Simulation summary

Q: What does r²SCAN+U+rVV10 give for Cl5FeTl2 (P4/mmm)?
A: The mass per unit volume is 4.74 g/cm^3.

Task: estimate the r²SCAN+rVV10 result for FLiO4V4 (P21/m).
Answer: mass per unit volume 5.16 g/cm^3 and cohesive energy per atom 5.79 eV per atom

Q: What does r2SCAN give for Sc2ZrFe6 (I41/amd)?
A: The mass per unit volume is 6.49 g/cm^3, the energy relative to competing phases is -3 meV/atom, the cohesive energy per atom is 4.84 eV per atom and the total DOS at the Fermi energy is 0.22 per eV per atom.

Q: What does r2SCAN give for AlFLi6MoO7 (F-43m)?
A: The mass per unit volume is 3.97 g/cm^3, the energy relative to competing phases is 225 meV/atom and the cohesive energy per atom is 4.81 eV per atom.

Q: What does r²SCAN+rVV10 give for Ca6I10Pt (P-1)?
A: The mass per unit volume is 4.35 g/cm^3 and the cohesive energy per atom is 3.63 eV per atom.

Task: estimate the r2SCAN result for BeSb2SiZr2 (P-4m2).
Answer: mass per unit volume 6.29 g/cm^3, energy relative to competing phases 415 meV/atom, cohesive energy per atom 4.45 eV per atom and total DOS at the Fermi energy 0.52 per eV per atom

Task: estimate the r2SCAN result for Co4Sn2YZr (P4/mmm).
Answer: mass per unit volume 8.39 g/cm^3, energy relative to competing phases 87 meV/atom, cohesive energy per atom 4.73 eV per atom and total DOS at the Fermi energy 0.19 per eV per atom

Task: estimate the r²SCAN+U result for F6FeKPd (P4mm).
Answer: mass per unit volume 3.78 g/cm^3 and energy relative to competing phases 66 meV/atom

Task: estimate the r2SCAN result for KORb (Pnma).
Answer: mass per unit volume 3.66 g/cm^3, energy relative to competing phases 7 meV/atom and cohesive energy per atom 2.59 eV per atom

Q: What does r2SCAN give for manganese(III) fluoride (MnF3) (P6322)?
A: The mass per unit volume is 4.00 g/cm^3, the energy relative to competing phases is 29 meV/atom, the cohesive energy per atom is 4.28 eV per atom and the total DOS at the Fermi energy is 0.08 per eV per atom.
Experiment gives MnF3 (C2/c) a cohesive energy of 4.12 eV per atom (heats of formation). Experiment gives MnF3 (triclinic, distorted rhombohedral, P-1) a density of 3.66 g/cm³ (powder, X-ray diffraction).

Task: estimate the r²SCAN+U result for HMn2O4 (P21).
Answer: mass per unit volume 4.73 g/cm^3, energy relative to competing phases 34 meV/atom and total DOS at the Fermi energy 0.14 per eV per atom

Q: What does r2SCAN give for F4RbSc (Cmc21)?
A: The mass per unit volume is 3.29 g/cm^3, the energy relative to competing phases is 18 meV/atom and the cohesive energy per atom is 5.26 eV per atom.